## AsGe5HgSbSi2 in C2
DFT-r2SCAN results
net magnetization: 0.00 μB per atom

## ErPd2In in Fm-3m
r2SCAN+rVV10 results
remark: 4f moments left out
net magnetization: 0.00 μB per atom

## Cl2N3Ru in C2/m
r2SCAN+rVV10 results
net magnetization: 0.00 μB per atom

## Ba2CuO6W in I4/mmm
r2SCAN+U results
net magnetization: 0.00 μB per atom